First-principles data

Compound & Space group & Case & Method & Calculated E$_{gap}$ [eV] \\
\hline
Ni2Ag2SnSb & P4mm & - & HSE06 hybrid DFT & 0.00 \\
MgHg3SSe2Te & Cm & - & HSE06 hybrid DFT & 0.80 \\
GaAl$_2$YN$_4$ & No. 25 & - & HSE06 hybrid DFT & 3.02 \\
NaAuCdSiS2Se2 & P1 & - & TASK & 2.71 \\
Dy$_2$CN$_2$O$_2$ & No. 164 & using the La$_2$CN$_2$O$_2$ cell parameters & HSE06 hybrid DFT & 0.00 \\
AlGa$_2$NP$_2$ & No. 44 & at a pressure of 4 GPa & r2SCAN meta-GGA & 0.79 \\
PdRb$_2$OSe & No. 44 & sheared by +5.4% between the [010] and [001] axes & RS-DDH & 2.64 \\
Au$_3$Al & No. 221 & - & LDA+SOC & 0.00 \\